Calculated properties

* Ba3Lu4O9 in R3: HSE06 static k value 28
* Ba2O6WZn in Fm-3m, temperature: 300, mass of: Zn, mass: 24.3: Boltzmann equation in r2SCAN, with Zn's mass set to 24.3 share of κ_lat due to interband phonon tunnelling at room temperature (r2SCAN, Boltzmann equation, mass substitution on one element) 8.00 %, four-phonon contribution to the total scattering rate of heat-carrying phonons at room temperature with one element's mass modified (BTE, r2SCAN) 8.0 %, Λ_50 at room temperature (phonon BTE, r2SCAN, mass of one element changed) 21.0 nm, BTE-calculated LTC along the a axis at room temperature using r2SCAN with one element assigned a different mass 5.08 W/(m K), b-axis lattice thermal conductivity at room temperature (BTE, r2SCAN) with the atomic mass of one element changed 5.08 W/(m K), r²SCAN Boltzmann transport lattice thermal conductivity κ_lat along c at room temperature with an artificial mass for one element 5.08 W/(m K)
* AsSc3Te3 in P21/m, temperature: 300, grain: 20: Boltzmann equation in PET-MAD, on a structure that the potential relaxed and DFT didn't mean ratio of phonon linewidth to phonon frequency at room temperature from the Boltzmann equation with MLIP force constants 1.25 %, proportion of lattice thermal conductivity due to interband phonon tunnelling at room temperature (Boltzmann transport, machine-learned interatomic potential) 3.35 %, relative contribution of four-phonon processes to the scattering of heat-carrying modes at room temperature, from the Boltzmann transport equation with a machine-learned potential 4.8 %, MLIP-BTE mean free path Λ_50 at 50% thermal conductivity accumulation at room temperature 38.4 nm
* SSe2Y2 in Immm: AMSET without the carriers' screening of phonons (r2SCAN's bands fitted to HSE06's, with spin-orbit coupling) fraction of hole scattering due to polar phonons in the pure crystal at 600 K 99 %, ratio of the maximum p-type power factor along the best axis to the worst-axis power factor at the same carrier concentration (AMSET, 600 K) 2.8, p-type PF_max (AMSET, best axis, 600 K) 3.9 μW/(cm K²), electrical conductivity σ computed with AMSET for 10¹⁹ cm⁻³ hole doping at 600 K 18 S/cm, hole drift mobility μ computed using AMSET at a carrier density of 10¹⁹ cm⁻³ and 600 K 11 cm2/V·s
* Ga3In2O12Y3 garnet, temperature: 300: Boltzmann equation in PET-MAD, on a structure that the potential relaxed and DFT didn't proportion of lattice thermal conductivity due to interband phonon tunnelling at room temperature (Boltzmann transport, machine-learned interatomic potential) 16.54 %, relative contribution of four-phonon processes to the scattering of heat-carrying modes at room temperature, from the Boltzmann transport equation with a machine-learned potential 2.8 %, MLIP-BTE mean free path Λ_50 at 50% thermal conductivity accumulation at room temperature 84.7 nm, phonon thermal conductivity along a at room temperature from the BTE with MLIP force constants 6.02 W/(m K), b-axis lattice thermal conductivity at room temperature (machine-learned interatomic potential, phonon BTE) 6.02 W/(m K), c-axis phonon thermal conductivity κ_ph at room temperature (Boltzmann transport equation, MLFF) 6.02 W/(m K)
* NaSb2Te4(0001) surface in R-3m: r2SCAN+rVV10 E_vac − E_F 5.2 eV
* Ba8O7 in Fm-3m: optB86b-vdW (remark: the magnetic order is undecided) total magnetic moment per atom 0.1 μB/atom
* Dy4Se3 in R-3m: r²SCAN unscreened plasma frequency ω_p from the r²SCAN functional 2.44 eV, r2SCAN square-wire resistivity ρ (w = 8 nm, T = 300 K) 104.4 micro-ohm cm, ρ_ph(77 K) from Ziman's formula with r2SCAN 17.49 micro-ohm cm, electron mean free time in the Drude model at room temperature 10.0 fs, temperature coefficient of the phonon-limited resistivity at room temperature in r2SCAN 0.344 % per K, resistivity ratio of the least conductive to the most conductive direction at the r2SCAN level 2.07